Computed values

r2SCAN molecular dynamics run on reconstructed F-terminated a-SiO2 surface, one impact of a neutral 15 eV Ar atom, incident along the normal, aimed at a point 0.1 Å from the highest atom, which is F, on a line that passes 0.10 Å from F 0.8 Å above the top and 1.02 Å from Si 0.4 Å below the top, slab at 0 K (remark: the total energy wasn't well conserved; one trajectory, not a mean; a learned potential made the glass) finished: kinetic energy of the atoms that stay (at the run's end, after 702 fs) = 1.82 eV, gain in potential energy (at the run's end, after 702 fs) = 5.25 eV, energy carried off by the damping that stands for the surrounding solid (at the run's end, after 702 fs) = 8.61 eV
r2SCAN molecular dynamics run on restructured bare β-Si3N4(0001) surface, one impact of a neutral 25 eV Ar atom, incident along the normal, on a line that passes 1.78 Å from N 0.8 Å below the top and 0.46 Å from Si 1.9 Å below the top, slab at 0 K (remark: one trajectory, not a mean) finished: kinetic energy of the atoms that stay (at the run's end, after 208 fs) = 5.68 eV, gain in potential energy (at the run's end, after 208 fs) = 4.66 eV, energy carried off by the damping that stands for the surrounding solid (at the run's end, after 208 fs) = 10.60 eV
r2SCAN molecular dynamics run on bare (110) face of W, one impact of a neutral 75 eV Ar atom, incident along the normal, aimed at a point 0.1 Å from the middle of the widest gap between the top atoms, on a line that passes 1.57 Å from W at the top and 1.73 Å from W at the top, slab at 0 K (remark: one trajectory, not a mean) finished: kinetic energy of the atoms that stay (at the run's end, after 705 fs) = 15.57 eV, gain in potential energy (at the run's end, after 705 fs) = 22.36 eV, energy carried off by the damping that stands for the surrounding solid (at the run's end, after 705 fs) = 33.24 eV
r2SCAN molecular dynamics run on silicon (100) (clean p(2×2) buckled-dimer starting surface, added fluorine coverage 13.5 nm⁻²), one impact of a neutral 5 eV Cl atom, incident along the normal, aimed at a point 0.1 Å from the highest Si atom, on a line that passes 1.30 Å from F 0.8 Å above the top and 1.50 Å from F 0.6 Å above the top, slab at 0 K (remark: one trajectory, not a mean) finished: kinetic energy of the atoms that stay (at the run's end, after 254 fs) = 3.14 eV, gain in potential energy (at the run's end, after 254 fs) = 1.47 eV, energy carried off by the damping that stands for the surrounding solid (at the run's end, after 254 fs) = 0.45 eV